Ca2Pd2Bi, (100) film, about 8 Å thick (on the ordered crystal's own axes), with Sr for the outermost Ca | rev-vdW-DF2 (remark: doubtful) | density of states within about 0.2 eV of the Fermi level: 0.436 states/eV per atom
Ir₅TaW₄ (space group P4/mmm) | HSE06 | density of states within about 0.2 eV of the Fermi level: 0.376 states/eV per atom
η-Mn₃N₂ (110) surface, slab thickness = 7.9 Å | HSEsol (remark: not the ground state) | density of states within about 0.2 eV of the Fermi level: 0.296 states/eV per atom | spin polarisation near the Fermi level: -0.17 % | largest spin moment on one atom: 3.985 μB
Cu₂Hf (112̄0) surface (space group P6/mmm), slab thickness = 10.6 Å | optB88-vdW | density of states within about 0.2 eV of the Fermi level: 0.796 states/eV per atom
CuIr₂Nb, (100) slab, ~8 Å slab cut parallel to the {110} planes of the tetragonal parent structure | HSEsol+SOC | density of states within about 0.2 eV of the Fermi level: 0.480 states/eV per atom
Ge₃NbTi₄ (101) surface (space group I4/mcm), slab thickness = 9.0 Å | PBEsol | density of states within about 0.2 eV of the Fermi level: 1.033 states/eV per atom
Zr2PtSi2 (space group P4/mbm), (100) surface, 12.7 Å film | r²SCAN | density of states within about 0.2 eV of the Fermi level: 0.452 states/eV per atom
BaSeTe (100) surface (space group Imm2), slab thickness = 8.7 Å | r2SCAN+SOC | density of states within about 0.2 eV of the Fermi level: 0.215 states/eV per atom
AuGaZr₄ (101) surface (space group P4/mcc), slab thickness = 4.2 Å | HSE06 | density of states within about 0.2 eV of the Fermi level: 0.866 states/eV per atom
Pt2Pd2Sn (space group C2/m), (100) surface, 9.4 Å film | r²SCAN | density of states within about 0.2 eV of the Fermi level: 0.657 states/eV per atom
AgAl₂Ti (110) surface (space group P4mm), slab thickness = 8.4 Å | LDA | density of states within about 0.2 eV of the Fermi level: 0.662 states/eV per atom
Ag2TcBr6 (space group R-3), sheet, 2 layers | optB88-vdW | density of states within about 0.2 eV of the Fermi level: 1.150 states/eV per atom
C₄Hf₅N (space group C2/m) | WC | density of states within about 0.2 eV of the Fermi level: 0.159 states/eV per atom
Te₂Ti (space group P6₃mc), 2D sheet, 2L | LDA | density of states within about 0.2 eV of the Fermi level: 0.499 states/eV per atom
BaCaSb (100) surface (space group P4/nmm), slab thickness = 9.9 Å | r2SCAN+D3(BJ)+SOC | density of states within about 0.2 eV of the Fermi level: 0.962 states/eV per atom
Al₂Co₂Ti (112̄0) surface (space group R3m), slab thickness = 8.2 Å | mBEEF (remark: doubtful: the cells may differ in a second way, such as a distortion that only some of them made, so their differences needn't come from the stated change) | density of states within about 0.2 eV of the Fermi level: 0.650 states/eV per atom | spin polarisation near the Fermi level: -11.10 % | largest spin moment on one atom: 1.381 μB
Sc3TiIr4 (space group P4/mmm) | r2SCAN+SOC | density of states within about 0.2 eV of the Fermi level: 0.433 states/eV per atom
Ge₂Sc (001) surface (space group Cmcm), slab thickness = 7.6 Å | HSE06 | density of states within about 0.2 eV of the Fermi level: 0.413 states/eV per atom
LiTl2TiCl6, (10-10) film, about 12 Å thick (on the ordered crystal's own axes), with Br for the outermost Cl | PBEsol | density of states within about 0.2 eV of the Fermi level: 0.616 states/eV per atom | spin polarisation near the Fermi level: 100 % | largest spin moment on one atom: 0.807 μB
Heusler YAu2In (space group Fm-3m), (110) surface, 9.7 Å film | LDA | density of states within about 0.2 eV of the Fermi level: 0.592 states/eV per atom
Cr₅MnTa₆ (001) surface (space group Immm), slab thickness = 6.5 Å | r2SCAN+rVV10 | density of states within about 0.2 eV of the Fermi level: 0.818 states/eV per atom | largest spin moment on one atom: 2.508 μB
Co₄Ga₃V (100) surface (space group I4/mmm), slab thickness = 6.0 Å | PBEsol | density of states within about 0.2 eV of the Fermi level: 0.702 states/eV per atom | largest spin moment on one atom: 0.000 μB
Y2CuGa, (110) film, about 7 Å thick, with Au for the outermost Ga | HSE06 | density of states within about 0.2 eV of the Fermi level: 0.598 states/eV per atom
GaMg₃, (111) slab, thickness of about 12 Å, with substitution of the outermost Ga by In | LDA (remark: doubtful) | density of states within about 0.2 eV of the Fermi level: 0.365 states/eV per atom
Ru (space group R3̄m) | HSE06 | density of states within about 0.2 eV of the Fermi level: 0.676 states/eV per atom | mean Fermi velocity: 6.717 10⁵ m/s
monoclinic C₅V₆ (110) surface (space group C2/m), slab thickness = 12.5 Å | vdW-DF-C09 | density of states within about 0.2 eV of the Fermi level: 0.601 states/eV per atom
C₆MoTi₅ (010) surface (space group C2/m), slab thickness = 9.1 Å | WC | density of states within about 0.2 eV of the Fermi level: 0.448 states/eV per atom
GeZr₂ (space group P6̄2m) | optB86b-vdW | density of states within about 0.2 eV of the Fermi level: 0.685 states/eV per atom
B₂Co₂Nd (space group I4/mmm) | rMS-RPBEl | density of states within about 0.2 eV of the Fermi level: 0.434 states/eV per atom | spin polarisation near the Fermi level: 6.60 % | largest spin moment on one atom: 2.798 μB
AlNi₂Pt₆ (001) surface (space group C2/m), slab thickness = 7.7 Å | HSE06 | density of states within about 0.2 eV of the Fermi level: 0.372 states/eV per atom | spin polarisation near the Fermi level: -6.40 % | largest spin moment on one atom: 1.457 μB
D019 AlLa₃ (0001) surface, slab thickness = 13.4 Å | r2SCAN+SOC (remark: doubtful) | density of states within about 0.2 eV of the Fermi level: 1.041 states/eV per atom
Sc3ZnAl2 (space group P4/mmm), (110) surface, 7.0 Å film | r²SCAN (remark: doubtful) | density of states within about 0.2 eV of the Fermi level: 0.803 states/eV per atom